A native aluminum interstitial in Al₂La [Fd-3m, cubic] (most stable open-site configuration found, dumbbells excluded) was studied in PBEsol + dilute-defect thermodynamics (remark: not checked against measurements), where its apparent activation energy of defect formation at 300 °C in the perfectly stoichiometric compound equals 3.28 eV, its effective formation energy at 300 °C with 0.2 at.% excess Al equals 2.78 eV and its effective formation energy at 300 °C with 0.2 at.% excess La equals 3.93 eV.
Within RPBE + dilute-defect thermodynamics, the aluminum vacancy in Al₃Hf [I4/mmm, tetragonal] (D0_22 phase, 2-fold Wyckoff position with site symmetry 4/mmm) (remark: the same calculation in r2SCAN missed its lab check on diffusion in compounds) is found to have an apparent activation energy of defect formation at 300 °C in the perfectly stoichiometric compound of 1.94 eV, an effective formation energy at 300 °C with 0.2 at.% excess Al of 2.42 eV and an effective formation energy at 300 °C with 0.2 at.% excess Hf of 1.69 eV.
A copper-on-aluminum antisite in Al₃Cu₂ [P-3m1, trigonal] (Wyckoff site with 1 equivalent positions per conventional cell, oriented site-symmetry symbol -3m.) was studied in PBEsol + dilute-defect thermodynamics (remark: not checked against measurements), where its apparent activation energy of defect formation at 300 °C in the perfectly stoichiometric compound equals 0.20 eV, its effective formation energy at 300 °C with 0.2 at.% excess Al equals 0.25 eV and its effective formation energy at 300 °C with 0.2 at.% excess Cu equals 0.15 eV.
Within RPBE + dilute-defect thermodynamics, a rhenium-on-aluminum antisite in Al₆Re [Cmcm, orthorhombic] (site with mult. 8, site symm. 2..) (remark: not checked against measurements) is found to have an apparent activation energy of defect formation at 300 °C in the perfectly stoichiometric compound of 2.32 eV, an effective formation energy at 300 °C with 0.2 at.% excess Al of 3.49 eV and an effective formation energy at 300 °C with 0.2 at.% excess Re of 0.48 eV.
The osmium vacancy in Al₃Os₂ [I4/mmm, tetragonal] was studied in r²SCAN + dilute-defect thermodynamics (remark: this method missed its lab check on diffusion in compounds; uses lower magnetic states in which it wasn't relaxed), where its apparent activation energy of defect formation at 300 °C in the perfectly stoichiometric compound equals 1.86 eV, its effective formation energy at 300 °C with 0.2 at.% excess Al equals 1.06 eV and its effective formation energy at 300 °C with 0.2 at.% excess Os equals 2.66 eV.
The rhodium vacancy in RhSi [P2₁3, cubic] was studied in PBEsol + dilute-defect thermodynamics (remark: the same calculation in r2SCAN missed its lab check on diffusion in compounds), where its apparent activation energy of defect formation at 300 °C in the perfectly stoichiometric compound equals 1.32 eV, its effective formation energy at 300 °C with 0.2 at.% excess Rh equals 2.31 eV and its effective formation energy at 300 °C with 0.2 at.% excess Si equals 0.00 eV.
A silicon-on-yttrium antisite in SiY [Cmcm, orthorhombic] (lowest-energy configuration found) was studied in r²SCAN + dilute-defect thermodynamics (remark: not checked against measurements; uses lower magnetic states in which it wasn't relaxed), where its apparent activation energy of defect formation at 300 °C in the perfectly stoichiometric compound equals 2.72 eV, its effective formation energy at 300 °C with 0.2 at.% excess Si equals -0.02 eV and its effective formation energy at 300 °C with 0.2 at.% excess Y equals 6.88 eV.
Within RPBE + dilute-defect thermodynamics, an aluminum-on-nickel antisite in Al₃Ni₅ [Cmmm, orthorhombic] (mmm site, 2 equivalent positions per conventional cell, b axis longer than a) (remark: not checked against measurements) is found to have an apparent activation energy of defect formation at 300 °C in the perfectly stoichiometric compound of 0.41 eV, an effective formation energy at 300 °C with 0.2 at.% excess Al of 0.00 eV and an effective formation energy at 300 °C with 0.2 at.% excess Ni of 0.83 eV.
The silicon vacancy in Pd₂Si [P-62m, hexagonal] (Wyckoff multiplicity 1, site symmetry -62m) was studied in RPBE + dilute-defect thermodynamics (remark: the same calculation in r2SCAN missed its lab check on diffusion in compounds; the crystal distorts easily, so it may depend on the cell), where its apparent activation energy of defect formation at 300 °C in the perfectly stoichiometric compound equals 1.72 eV, its effective formation energy at 300 °C with 0.2 at.% excess Pd equals 0.76 eV and its effective formation energy at 300 °C with 0.2 at.% excess Si equals 2.27 eV.
Within RPBE + dilute-defect thermodynamics, a tantalum-on-aluminum antisite in Al₃Ta [I4/mmm, tetragonal] (D0_22 phase, 2-fold Wyckoff position with site symmetry 4/mmm) (remark: not checked against measurements) is found to have an apparent activation energy of defect formation at 300 °C in the perfectly stoichiometric compound of 1.16 eV, an effective formation energy at 300 °C with 0.2 at.% excess Al of 2.71 eV and an effective formation energy at 300 °C with 0.2 at.% excess Ta of 0.00 eV.
Hf substituting for Si and paired with an Si self-interstitial in HfSi [Pnma, orthorhombic] (lowest-energy configuration found) was studied in PBEsol + dilute-defect thermodynamics (remark: not checked against measurements), where its apparent activation energy of defect formation at 300 °C in the perfectly stoichiometric compound equals 7.73 eV, its effective formation energy at 300 °C with 0.2 at.% excess Hf equals 5.39 eV and its effective formation energy at 300 °C with 0.2 at.% excess Si equals 9.24 eV.
Within PBEsol + dilute-defect thermodynamics, Cu on Al's site in CuAl2 [I4/mcm] (remark: not checked against measurements) is found to have an apparent activation energy of defect formation at 300 °C in the perfectly stoichiometric compound of 0.69 eV, an effective formation energy at 300 °C with 0.2 at.% excess Al of 1.37 eV and an effective formation energy at 300 °C with 0.2 at.% excess Cu of 0.00 eV.
Si vacancy in ScSi [Cmcm] was studied in RPBE + dilute-defect thermodynamics (remark: the same calculation in r2SCAN missed its lab check on diffusion in compounds), where its apparent activation energy of defect formation at 300 °C in the perfectly stoichiometric compound equals 1.94 eV, its effective formation energy at 300 °C with 0.2 at.% excess Sc equals 0.00 eV and its effective formation energy at 300 °C with 0.2 at.% excess Si equals 3.26 eV.
The aluminum vacancy in Al₃Zr [I4/mmm, tetragonal] (Al3Zr-type (D0_23) structure, site symmetry 4mm, multiplicity 4) was studied in r²SCAN + dilute-defect thermodynamics (remark: this method missed its lab check on diffusion in compounds), where its apparent activation energy of defect formation at 300 °C in the perfectly stoichiometric compound equals 1.56 eV, its effective formation energy at 300 °C with 0.2 at.% excess Al equals 2.09 eV and its effective formation energy at 300 °C with 0.2 at.% excess Zr equals 1.15 eV.
Si vacancy in Ni3Si [Pm-3m] was studied in r²SCAN + dilute-defect thermodynamics (remark: this method missed its lab check on diffusion in compounds; uses lower magnetic states in which it wasn't relaxed), where its apparent activation energy of defect formation at 300 °C in the perfectly stoichiometric compound equals 2.03 eV, its effective formation energy at 300 °C with 0.2 at.% excess Ni equals 1.29 eV and its effective formation energy at 300 °C with 0.2 at.% excess Si equals 2.78 eV.
The silicon vacancy in PdSi [Pnma, orthorhombic] was studied in r²SCAN + dilute-defect thermodynamics (remark: this method missed its lab check on diffusion in compounds), where its apparent activation energy of defect formation at 300 °C in the perfectly stoichiometric compound equals 0.81 eV, its effective formation energy at 300 °C with 0.2 at.% excess Pd equals 0.00 eV and its effective formation energy at 300 °C with 0.2 at.% excess Si equals 1.54 eV.